First-principles data

[PET-OMAD-S (machine-learned potential)] ZrPt2In (space group Pm-3m): transverse speed of sound in a polycrystal = 1.504 km/s, elastic Debye temperature = 192.8 K
[r²SCAN] NpNi2Si2 (space group I4/mmm), biaxial ε_∥ = +2.25%, (110) plane (remark: doubtful): volume = 15 Å³/atom
[PET-OMAD-S (machine-learned potential)] Lu3Ru2Al (space group P4/mmm): elastic constant C44 = 55.02 GPa, Poisson's ratio (Hill average) = 0.282, longitudinal speed of sound in a polycrystal = 3.949 km/s, transverse speed of sound in a polycrystal = 2.175 km/s, elastic Debye temperature = 270.6 K
[r²SCAN] MnZnB (space group Cmmm): density = 6.661 g/cm³, mean distance to the nearest neighbour = 2.072 Å, lattice constant a = 2.826 Å, lattice constant c = 2.782 Å, mean distance from the Zn site to its 10 nearest neighbours = 2.669 Å
[AM05] orthorhombic PdSn: reflectance at 589 nm = 60.53 %, refractive index at 589 nm = 3.149, extinction coefficient at 589 nm = 3.834, refractive index at 193 nm = 1.227, extinction coefficient at 193 nm = 1.961
[MS2] CdSiCl6 (space group R-3): hole mass (harmonic mean over directions) = 1.843 m_e
[r2SCAN+D3(BJ)] Nb2Hf2S7Te (space group Pm): volume = 22 Å³/atom
[PBEsol] Fr3CuAg2As2 (space group C2/m): hole mass (harmonic mean over directions) = 0.911 m_e, shear modulus (Hill average) = 7.54 GPa, Young's modulus (Hill average) = 20.31 GPa, Poisson's ratio (Hill average) = 0.346, longitudinal speed of sound in a polycrystal = 2.123 km/s
[MS-B86bl] RhInCu2 (space group Pmm2) (remark: doubtful: it includes the strain energy of another functional's geometry): formation energy = 0.0 eV/atom
[WC] Mg3TeSe2 (space group Immm): lowest optical phonon at the zone centre (negative if imaginary) = 77.70 cm⁻¹
[SCAN] AuLi2 (space group Immm): density of states within about 0.2 eV of the Fermi level = 0.241 states/eV per atom, mean Fermi velocity = 8.631 10⁵ m/s
[r2SCAN+D3(BJ)] silver cyanide (space group R3m), biaxial ε_∥ = -0.5%, (11-20) plane (remark: doubtful: it relaxed to a cell whose proportions differ from the given one's by over 8%): hole mass (harmonic mean over directions) = 1.349 m_e, energy relative to the unstrained cell = 0.663 meV/atom, mean in-plane stress, positive in tension = -1.167 GPa
[rVV10] NbW2MoTe8 (space group P3m1): formation energy = -0.1 eV/atom
[HSE06+D3(BJ)] Hf2VSe4Te2 (space group C2/m), P = 3 GPa: calculated band gap = 0.0 eV
[PBEsol] HfPtNi4 (space group F-43m), +2.25% [001]/[110] shear strain: calculated band gap = 0.0 eV
[PBEsol] SmB5C (space group P4mm), biaxial ε_∥ = +1%, (001) plane: calculated band gap = 0.0 eV